hybrid DFT (HSE06) run on K8Na3LiP4 (space group Imm2) (remark: doubtful: it includes the strain energy of another functional's geometry) finished: alloy formation enthalpy from the P63/mmc parent compounds K2NaP and K2LiP = 5.726 meV atom⁻¹